DFT results

Q: What does r2SCAN+rVV10 give for ZrO₂ (polar orthorhombic, No. 29) doped with Al on 12.5% of cation sites and F on 6.25% of anion sites (fully relaxed, single Zr₂₈Al₄O₆₀F₄ SQS) (remark: the polar phase is strongly distorted; a more distorted form of the stress-free polar phase is lower)?
A: The average Z*_Born(Al) is 3.40 e, the average Z*_Born(Zr) is 5.27 e, the average Z*_Born(O) is -2.58 e and the average Z*_Born(F) is -1.50 e.

Q: What does PBEsol ΔSCF on r2SCAN+rVV10 geometries give for a surface Si atom (bonded to 3 N, and to C of the adsorbate; 2.4 Å below the adsorbate-free surface's top heavy atom) beside reacted CO (inserted into a surface Si-N bond) on a-Si₃N₄ with 4.3 NH₂/nm² and 4.3 NH/nm² (surface coverage 0.86 nm⁻²) (remark: its lab check passed, but had no case like this; one small patch, and a learned potential made the glass; the surface is metastable, as it has a lower form; other products may be lower)?
A: The Si 2p3/2 XPS peak position on a binding-energy scale zeroed at the adsorbate-free surface's vacuum level and calibrated with one measured line is 104.65 eV and the Si 2p3/2 binding energy shift relative to the substrate peak is -0.46 eV.

Q: What does HSE06 give for P42/nmc Hf₀.₅Zr₀.₅O₂ containing 6.25 cation% Sc, compensating O vacancies on 1.56% and further uncompensated O vacancies on 1.56% of the O sites (fully relaxed, single Hf₁₅Zr₁₅Sc₂O₆₂ SQS) (remark: not checked against measurements; the tetragonal cell is distorted, and is tetragonal only on average)?
A: The smallest of the three pseudocubic lattice parameters is 5.071 Å, the intermediate pseudocubic lattice parameter is 5.072 Å and the long-axis lattice parameter of the pseudocubic cell is 5.170 Å.

Q: What does LAK on r2SCAN geometries give for a Ga atom (bonded to 4 O at 1.79 to 1.86 Å) in a-InGaZnO (In:Ga:Zn = 1:4:1) (defect-free, melt-quenched sample 2) (remark: such values missed their lab check; a learned potential made the glass; the sign means little, as η is near 1)?
A: The ⁷¹Ga quadrupole coupling C_Q (eQV_zz/h) is -17.6 MHz.

Q: What does ωB97M-V/SMD//B3LYP-D4 give for Si-H bond cleavage in Si(SiH₃)(SnH₃)(OH)-H (SiGeSn cluster model) by aqueous OH⁻ (1 M etchant, 3 more waters treated explicitly, associative channel) (remark: this method missed its lab check)?
A: The electronic complexation energy (reactant complex minus separated reactants) is -81.6 kJ mol⁻¹, the electronic energy of TS1 (Si–O bond formation) relative to the isolated reactants is -42.9 kJ mol⁻¹, the Eel(INT1, adduct) − Eel(separated reactants) is -65.5 kJ mol⁻¹, the ΔE(TS2, Si–H cleavage) relative to separated reactants is -23.9 kJ mol⁻¹, the ΔEel(separated reactants → IM2, bond broken and new group on the central atom) is -34.2 kJ mol⁻¹ and the electronic energy of the third transition state (hydrogen transfer) with respect to the separated reactants is -34.1 kJ mol⁻¹.

Q: What does PBEsol give for zinc(II) oxide (P6₃mc) (hexagonal wurtzite, shear plane (112̄2), shear direction [112̄3̄], cell otherwise free to deform)?
A: The shear stress based on instantaneous area at a shear strain γ of 17.5% is 5.82 GPa, the shear stress based on instantaneous area at a shear strain γ of 18.4% is 5.64 GPa, the shear stress based on instantaneous area at a shear strain γ of 19.2% is 5.31 GPa and the shear stress based on instantaneous area at a shear strain γ of 21% is 1.11 GPa.

Q: What does PBE0-D3(BJ)/SMD//B3LYP-D4 give for the aqueous cleavage of the Si-N bond of Si(NH2)2-NH in the ring Si(NH2)2NH(SiH2NH) (a cluster model of silicon nitride) by HF with H3O⁺ (3 further explicit waters, etchant at 1 mol/L, its parts already together, associative path) (remark: this method missed its lab check; ωB97M-V's Si-N barriers are far below those from measured etch rates)?
A: The effective activation Gibbs energy at 25 °C (maximum rise above the lowest preceding minimum, reactants included) is 16.4 kJ mol⁻¹ and the log10 of the pseudo-first-order Eyring rate constant per bond in s⁻¹ at 25 °C and 1 mol/L preassociated etchant is 9.9.

Q: What does r2SCAN give for B on In's site next to a vacancy of In in zinc-blende InP (F-43m) (in the lowest form on its migration path) (remark: this method missed its lab check)?
A: The lowest of the three principal elastic dipole components, charge -3, Fermi level pinned to the VBM (positive = lattice dilation) is -24.9 eV, the middle eigenvalue of the elastic dipole tensor, charge state -3, EF at the valence band maximum (positive for lattice expansion) is -23.8 eV and the largest principal value of the elastic dipole tensor in charge state -3 with the Fermi level at the VBM (positive for lattice expansion) is -20.2 eV.

Task: estimate the rev-vdW-DF2//r2SCAN+rVV10 result for the etch step (*Ge)GeF3 + HF(g) + NH3(g) → *GeH + GeF4(g) + NH3(g) (HF breaking the last Ge-Ge back bond, with NH3 as the proton's relay; once the site has reacted with 2 HF) on Ge(110) with one H on each top Ge atom (periodic surface cell, 1.36 nm² in area) (remark: r2SCAN+rVV10 missed its lab check on barriers; a higher saddle may lie on the way; a lower path may exist; the saddle covers only a later part of the step; the saddle covers only part of the step).
Answer: reverse activation barrier relative to the adsorbed products 0.42 eV

Q: What does r2SCAN give for the Fᵢ–Oᵢ complex in zincblende SiGe (an ordered alloy, charge -1, Cs symmetry, local vibrational mode: the 2nd highest of 7 found about its light atoms) (remark: the defect has a further local mode, which wasn't calculated)?
A: The mode kinetic energy fraction on the defect O is 0.66, the kinetic energy distribution (KED) fraction for one silicon atom 1.63 Å from the defect's oxygen is 0.17, the kinetic energy distribution (KED) fraction for one germanium atom 1.81 Å from the defect's oxygen is 0.12, the mode kinetic energy fraction on the defect F is 0.03 and the angle between ⟨111⟩ and the displacement of the defect O atom is 15 °.

Q: What does HSE06 on r2SCAN+rVV10 geometries give for polar orthorhombic (Pca21) ZrO2 with La on 12.5% of the cation sites and compensating vacancies on 3.12% of the O sites ((001) film at 0% biaxial strain, one quasi-random Zr28La4O62 cell) (remark: not checked against measurements; the polar phase is strongly distorted)?
A: The calculated E_gap (counting any defect levels) is 5.16 eV.

Q: What does ωB97M-V//r2SCAN+rVV10 give for the reaction SiH4(g) → SiH3* + H* (dissociative adsorption; SiH3 goes to the As atom and H to the Ga atom) at two bonded surface atoms (bare Ga and bare As) on clean GaAs(110) (1.35 nm² cell) (remark: r2SCAN+rVV10 missed its lab check on barriers; a lower path may exist)?
A: The transition-state energy relative to the adsorbed state is 1.40 eV, the transition-state energy relative to the separated reactants is 1.02 eV, the ΔE‡_rev is 1.74 eV and the max(Ej − Ei) over all states i and later states j of the reaction path is 1.40 eV.